{"compound": "Mg2SeS", "space_group": "Pmc21, orthorhombic", "method": "GW (G0W0@PBEsol)", "theoretical lowest direct band-gap energy E_dir [eV]": 4.470, "50th-percentile optical transition energy [eV]": 8.059}
{"compound": "MgZn4S3Te2", "space_group": "R3m, rhombohedral", "method": "PET-OMat-S (machine-learned potential)", "remark": "without LO-TO splitting", "highest-frequency Γ mode without LO–TO splitting [1/cm]": 327}